DFT results

tetragonal Ta3IrRh2 in P4/mmm, No. 123 by DFT-PBEsol -> electronic density of states near the Fermi level (within about 0.2 eV) 0.763 states/eV per atom, isotropic shear modulus μ (Hill approximation) 103.1 GPa, Hill-averaged Young's modulus 274.7 GPa, elastic tensor component C11 450.5 GPa, elastic tensor component C12 154.3 GPa, elastic tensor component C13 197.2 GPa
rhombohedral Y4CuZn2Ga in R-3m, No. 166, (11-20) face, 12.4 Å thin film by DFT-PBEsol -> electronic density of states near the Fermi level (within about 0.2 eV) 0.902 states/eV per atom
tetragonal ZrCoGe in P4/nmm, No. 129 by DFT (LDA) -> electronic density of states near the Fermi level (within about 0.2 eV) 0.927 states/eV per atom
orthorhombic Ir2Rh in Immm, No. 71 by HISS -> electronic density of states near the Fermi level (within about 0.2 eV) 0.638 states/eV per atom, ⟨vF⟩ 7.170 10⁵ m/s
V5Mo2, thin (100)-oriented layer, ≈9-Å-thick layer, film plane {332} in the underlying cubic frame, outermost V exchanged for Cr by hybrid DFT (HSE06) -> electronic density of states near the Fermi level (within about 0.2 eV) 0.621 states/eV per atom
trigonal Sc3Pt2 in P-3m1, No. 164, (10-10) face, 11.8 Å thin film by SCAN+rVV10 -> electronic density of states near the Fermi level (within about 0.2 eV) 0.756 states/eV per atom
LaAu2Zn2 in I4/mmm, (100) surface, 4.1 Å film by DFT-PBEsol (remark: doubtful) -> electronic density of states near the Fermi level (within about 0.2 eV) 0.705 states/eV per atom
ScPdAu4, (010) film, about 9 Å thick (on the ordered crystal's own axes) by rev-vdW-DF2 -> electronic density of states near the Fermi level (within about 0.2 eV) 0.511 states/eV per atom
Sc3ZrPd2 in P4/mmm by DFT (r2SCAN) -> electronic density of states near the Fermi level (within about 0.2 eV) 0.873 states/eV per atom
Y5PdAl4 in P4/mmm by r2SCAN+SOC -> electronic density of states near the Fermi level (within about 0.2 eV) 0.327 states/eV per atom
Zr4Al in I4/m, (110) surface, 9.9 Å film by DFT-PBEsol -> electronic density of states near the Fermi level (within about 0.2 eV) 1.303 states/eV per atom
MgYAu4Zn2 in R-3m, (11-20) surface, 11.2 Å film by DFT-PBEsol (remark: doubtful) -> electronic density of states near the Fermi level (within about 0.2 eV) 0.484 states/eV per atom
SrPtIn, thin (001)-oriented layer, slab thickness of about 14 Å, surface indexed in the ordered cell by DFT (r2SCAN) -> electronic density of states near the Fermi level (within about 0.2 eV) 0.478 states/eV per atom
hexagonal Ti4SnBiN2 in P-6m2, No. 187, (11-20) face, 4.8 Å thin film by hybrid DFT (HSE06) (remark: doubtful: the k-mesh, or the interpolation on it, may be too coarse) -> electronic density of states near the Fermi level (within about 0.2 eV) 0.379 states/eV per atom
Sr4CaZn in P4/mmm by v2-sregTM -> electronic density of states near the Fermi level (within about 0.2 eV) 1.165 states/eV per atom
ZrMnPt2, thin (100)-oriented layer, about 8 Å thick, with iron in place of the outermost manganese by DFT-PBEsol -> electronic density of states near the Fermi level (within about 0.2 eV) 0.905 states/eV per atom, electron spin polarization in an energy window around EF -29.01 %, largest local magnetic moment (spin contribution) 3.423 Bohr magnetons
Nb3Ir4Zn in P4/mmm by DFT (r2SCAN) -> electronic density of states near the Fermi level (within about 0.2 eV) 0.760 states/eV per atom
monoclinic Ca2Pd6Ga in C2/m, No. 12, (001) face, 11.7 Å thin film by MS-PBEl -> electronic density of states near the Fermi level (within about 0.2 eV) 0.374 states/eV per atom
InBP2 in P3m1 by rMS-RPBEl -> electronic density of states near the Fermi level (within about 0.2 eV) 0.094 states/eV per atom
Co2NiAl in I-4m2, (100) surface, 7.3 Å film by mBEEF -> electronic density of states near the Fermi level (within about 0.2 eV) 0.600 states/eV per atom, electron spin polarization in an energy window around EF -41.69 %, largest local magnetic moment (spin contribution) 1.889 Bohr magnetons
tetragonal MnPd8 in I4/mmm, No. 139 by mBEEF -> electronic density of states near the Fermi level (within about 0.2 eV) 0.789 states/eV per atom, electron spin polarization in an energy window around EF -24.98 %, largest local magnetic moment (spin contribution) 4.190 Bohr magnetons
monoclinic Ag3Cu4 in Cm, No. 8 by r2SCAN+D3(BJ)-ATM+SOC -> electronic density of states near the Fermi level (within about 0.2 eV) 0.252 states/eV per atom
orthorhombic NiCu5 in Amm2, No. 38 by DFT (r2SCAN) -> electronic density of states near the Fermi level (within about 0.2 eV) 0.433 states/eV per atom
Ru4CuAl5 in P4/m, (110) surface, 9.3 Å film by DFT (r2SCAN) -> electronic density of states near the Fermi level (within about 0.2 eV) 0.581 states/eV per atom